Computed values

Compound & Space group & System & Method & Remark & E$_{vac}$ − E$_{F}$ [eV] \\
\hline
Ti$_{3}$GeC (110) & Cmcm, No. 63 & 12.1 Å thin film & DFT (LDA) & - & 3.4 \\
Ti$_{2}$PtAl$_{3}$ (10$\bar{1}$0) & P6$_{3}$/mmc, No. 194 & 13.4 Å thin film & DFT-HSE06 & doubtful & 4.0 \\
ThOsSi$_{3}$ (100) & I4mm, No. 107 & 10.5 Å thin film & DFT-r2SCAN & - & 4.1 \\
Zr2TiAu & P4/mmm & (110) surface, 4.4 Å film & BEEF-vdW & - & 4.0 \\
NbPd$_{7}$ (100) & I4/mmm, No. 139 & 3.9 Å thin film & r2SCAN+SOC & - & 4.9 \\
BaCaGe (100) & Pnma, No. 62 & 17.0 Å thin film & DFT (LDA) & doubtful & 3.7 \\
Ca$_{4}$PdIn (010) & C2/c, No. 15 & 13.8 Å thin film & vdW-DF2 & - & 2.1 \\
Ti$_{8}$Zn (001) & I4/mmm, No. 139 & 5.9 Å thin film & DFT-r2SCAN & - & 3.8 \\
YCuZn (10$\bar{1}$0) & P$\bar{6}$2m, No. 189 & 18.3 Å thin film & r2SCAN+SOC & - & 3.2 \\
Ge$_{3}$Se$_{4}$ (010) & C2/m, No. 12 & 9.3 Å thin film & PBEsol+D3(BJ) & - & 5.0 \\
La3FeC3 & Cmcm & (001) surface, 8.2 Å film & DFT-r2SCAN & doubtful & 3.0 \\
Hf$_{2}$ZrIrAu$_{2}$Al$_{3}$ (010) & Amm2, No. 38 & 11.6 Å thin film & DFT-HSE06 & - & 3.7 \\
BaCuCrTe$_{3}$ (010) & P2$_{1}$/m, No. 11 & 8.4 Å thin film & optB88-vdW & - & 4.0 \\
Sc$_{3}$Se (001) & Cmcm, No. 63 & 12.7 Å thin film & DFT-HSE06 & - & 3.1 \\
W$_{3}$Mo$_{4}$ (110) & C2/m, No. 12 & 12.9 Å thin film & DFT-r2SCAN & - & 4.4 \\
Co2PtNi4 & Imm2 & (010) surface, 8.7 Å film & DFT-r2SCAN & - & 4.8 \\